Ag₃Sb [Pmm2], +1% biaxial strain parallel to (001) by DFT-LDA -> near-Fermi-level density of states (DOS, window half-width ≈ 0.2 eV) 0.275 states/eV per atom
SnGe [F4̄3m], sheared by +0.75% between the [110] and [001] axes by PBE+SOC -> near-Fermi-level density of states (DOS, window half-width ≈ 0.2 eV) 0.058 states/eV per atom
Ge₂VSbTe₅ [P3m1], under biaxial strain of -2.25% in the (0001) plane, other dimensions fixed by rev-vdW-DF2 -> near-Fermi-level density of states (DOS, window half-width ≈ 0.2 eV) 0.445 states/eV per atom, near-EF spin polarization 91.03 %, maximum spin magnetic moment on a single atom 2.085 μB, energy difference ΔE with respect to the unstrained lattice 10.44 meV atom⁻¹, average in-plane normal stress (+ tensile, − compressive) -2.749 GPa
NbSnPb₂O₆ [P4/mmm] by r2SCAN meta-GGA -> near-Fermi-level density of states (DOS, window half-width ≈ 0.2 eV) 0.496 states/eV per atom
B2 TlMg [Pm3̄m], -0.75% biaxial strain parallel to (001) by AM05+SOC -> near-Fermi-level density of states (DOS, window half-width ≈ 0.2 eV) 0.368 states/eV per atom, average Fermi velocity 12.22 10⁵ m/s
GaLi₂ [Cmcm], +1% biaxial strain parallel to (010) by r2SCAN meta-GGA -> near-Fermi-level density of states (DOS, window half-width ≈ 0.2 eV) 0.214 states/eV per atom, energy difference ΔE with respect to the unstrained lattice 0.439 meV atom⁻¹, average in-plane normal stress (+ tensile, − compressive) 0.756 GPa
In₆AgNi₃ [P3m1], under biaxial strain of -3.6% in the (112̄0) plane, other dimensions fixed by DFT (PBEsol) -> near-Fermi-level density of states (DOS, window half-width ≈ 0.2 eV) 0.247 states/eV per atom, average in-plane normal stress (+ tensile, − compressive) -10.73 GPa
HfTiTaN3 [P3m1] by LDA+SOC -> near-Fermi-level density of states (DOS, window half-width ≈ 0.2 eV) 0.375 states/eV per atom
VSn2S3Se3 [P3m1], -1% biaxial strain in the (0001) plane by DFT-LDA -> near-Fermi-level density of states (DOS, window half-width ≈ 0.2 eV) 0.244 states/eV per atom, near-EF spin polarization 63.99 %, maximum spin magnetic moment on a single atom 1.380 μB
Co₃Ti₃GeSi₂ [P6̄2m], uniaxially strained by +2% along [11̄00], zero transverse strain by DFT (PBE) -> near-Fermi-level density of states (DOS, window half-width ≈ 0.2 eV) 0.791 states/eV per atom, near-EF spin polarization 3.38 %, maximum spin magnetic moment on a single atom 0.135 μB, energy difference ΔE with respect to the unstrained lattice 4.443 meV atom⁻¹, uniaxial stress (tension positive) 5.337 GPa
MoC [P6₃/mmc] by DFT (PBE) -> near-Fermi-level density of states (DOS, window half-width ≈ 0.2 eV) 0.335 states/eV per atom
WNbTe₄, sheet, uniaxial strain of +3% parallel to the shortest primitive vector by DFT-LDA (remark: doubtful: the average over energy may be far from the value at the Fermi level itself, and can even change the other way) -> near-Fermi-level density of states (DOS, window half-width ≈ 0.2 eV) 0.707 states/eV per atom